[PBEsol on rescaled r2SCAN geometries] Pt2Si (I4/mmm), free-standing 0.45 nm diameter [100] nanowire, 4 atoms per repeat, as Pt2Si2 (remark: not checked against measurements): excess energy with respect to bulk at 0 K with diamond-cubic silicon as the reference for surplus atoms = 1.327 eV atom⁻¹, E_excess/A_nominal at 0 K (surplus atoms vs. diamond Si) = 1.55 J/m2